cleavage of the Ta–O bond by aqueous H2PO4⁻ in the TaO(OH)2-OTaO(OH)2 cluster model of Ta2O5, 3 additional explicit water molecules, 1 M etchant, pathway in which the metal first binds the incoming group by LC-ωPBE-D3(BJ)/SMD//B3LYP-D4 (remark: this method missed its lab check; includes the metal's uptake of water; the metal may hold too few waters; forms with a further bridge, which can be much lower, were left out) => ΔG_PC relative to isolated reactants (T = 25 °C) -88.1 kJ/mol